Ti₂AuZnSb₃ (No. 5) by r²SCAN+rVV10 -> calculated density 8.54 g/cm³, formation energy with respect to competing phases 54 meV atom⁻¹, energy of cohesion 3.76 eV/atom, density of states at the Fermi energy 0.28 per eV per atom
wurtzite-derived Mg₂SbN₃ (No. 36) by r2SCAN -> V/N 13.5 Å³/atom
TiMn₇Ni₈As₈ (No. 216) by r2SCAN -> shear modulus μ 52 GPa, elastic modulus (E) 137 GPa
NaSbF6 (Ia-3) by r2SCAN -> E_f -2.71 eV/atom; vs measured: NaSbF6 (Fm-3m): formation enthalpy = -2.669 eV/atom (298 K)
CoHf₂Se₆ (No. 164) by r²SCAN+rVV10 (remark: the magnetic order is undecided) -> magnetization M 0.06 μ_B/atom
Sn₂TcO₆ (No. 162) by r2SCAN -> calculated lowest direct bandgap 1.40 eV
Li₂Be₂MnAl₂O₇ (No. 156) by r²SCAN+U -> maximum local magnetic moment 3.65 μB, spontaneous magnetization 0.00 T, energy of the lowest non-ferromagnetic order relative to the ferromagnetic state -483 meV per magnetic atom
In₅As₄P (No. 82) by r²SCAN+rVV10 -> calculated lowest direct bandgap 0.31 eV
Ni₂AlZr₂N₅ (No. 139) by r2SCAN -> E_f -0.90 eV/atom
FeSnSe₃ (No. 21) by r²SCAN+rVV10 -> E_f -0.36 eV/atom
BaYCuFeO₅ (No. 129) by r²SCAN+U -> maximum local magnetic moment 3.68 μB, spontaneous magnetization 0.00 T, energy of the lowest non-ferromagnetic order relative to the ferromagnetic state -11 meV per magnetic atom
Sb2Po2Te (P-3m1) by r²SCAN+rVV10 -> calculated density 7.58 g/cm³, formation energy with respect to competing phases 8 meV atom⁻¹, energy of cohesion 2.66 eV/atom, density of states at the Fermi energy 0.00 per eV per atom
MnCu₄C₂S₂ (No. 2) by r²SCAN+rVV10 -> E_f -0.23 eV/atom
KCuMoS₄ (No. 82) by diffusion Monte Carlo on cohesion (with LDA's fixed nodes) -> DMC cohesive energy 3.66 eV/atom
AuGeSe₃ (No. 2) by r²SCAN+rVV10 -> calculated density 5.96 g/cm³, formation energy with respect to competing phases 26 meV atom⁻¹, energy of cohesion 3.39 eV/atom
LiTa₁₂O₁₂ (No. 229) by r2SCAN -> shear modulus μ 172 GPa, elastic modulus (E) 428 GPa
Cu2GeO5 (P-1) by r2SCAN -> formation energy with respect to competing phases 69 meV atom⁻¹, energy of cohesion 4.24 eV/atom
InGeSi (Cmcm) by r2SCAN -> calculated density 5.14 g/cm³, energy of cohesion 3.62 eV/atom, density of states at the Fermi energy 0.18 per eV per atom
AgTaSb2Te6 (P-3) by r²SCAN+rVV10 (remark: the magnetic order is undecided) -> maximum local magnetic moment 0.37 μB, spontaneous magnetization 0.00 T, modulus of the electron spin polarization P(EF) 0.00 %, energy of the lowest non-ferromagnetic order relative to the ferromagnetic state -4 meV per magnetic atom
Mg₂CrAu (No. 12) by r2SCAN -> maximum local magnetic moment 3.76 μB, spontaneous magnetization 0.00 T, modulus of the electron spin polarization P(EF) 0.00 %, energy of the lowest non-ferromagnetic order relative to the ferromagnetic state -154 meV per magnetic atom
CuTaWO₇ (No. 14) by r²SCAN+rVV10 -> calculated density 8.11 g/cm³, formation energy with respect to competing phases 97 meV atom⁻¹, energy of cohesion 6.18 eV/atom
Ba₂SnGeO₆ (No. 166) by r2SCAN -> V/N 13.6 Å³/atom
MnSO4 (Cmcm) by r²SCAN+U -> magnetization M 0.00 μ_B/atom
NbMn₆AlC₂ (No. 225), double counting: fixed, bands: pbesol, kelvin: 600 by PBEsol+DMFT at 600 K with a fixed double counting, paramagnetic -> DMFT spectral gap in the paramagnetic state 0.0 eV, m*/m_DFT from DMFT 3.19, γ_DMFT per f.u. 108.2 mJ/(mol K²), largest long-lived local moment along one axis in paramagnetic DMFT 1.56 μB, largest equal-time local moment ⟨m_z²⟩^(1/2) from dynamical mean-field theory (DMFT) 2.47 μB
Ba₂V₃CrAs₄ (No. 132) by r2SCAN -> V/N 22.4 Å³/atom
CdAl₂SnAs₄ (No. 31) by r²SCAN+rVV10 -> calculated band gap 1.17 eV
CO₂ phase III by optB86b-vdW -> E_f -1.37 eV/atom
Pt2CoGa (I4/mmm) by r2SCAN -> shear modulus μ 81 GPa, elastic modulus (E) 216 GPa
Zr₆CO₈Se₂ (No. 164) by r²SCAN+rVV10 -> shear modulus μ 51 GPa, elastic modulus (E) 130 GPa
Pd₇B₃ (No. 186), (101̄0) surface plane by r2SCAN -> surface energy 1.60 J/m2
Ga2TiO2 (P21) by r2SCAN -> V/N 14.9 Å³/atom
GeTeS (No. 9) by r²SCAN+rVV10 -> calculated lowest direct bandgap 1.25 eV